DFT results

GaAlP2 [R3m], neutral Al-on-Ga antisite, 28-atom cell, from the pure elements by LAK (remark: doubtful: it includes the strain energy of another functional's geometry) -> energy of formation -0.36 eV
ordered W0.5Mo0.5Si2 [No. 65] by GGA-PBEsol -> unit-cell parameter a 4.522 angstrom, b 7.816 angstrom, lattice parameter c 4.521 angstrom, density 8.149 g/cc, nearest-neighbor distance averaged over all atoms 2.587 angstrom, average distance from W to its 10 nearest neighbors 2.606 angstrom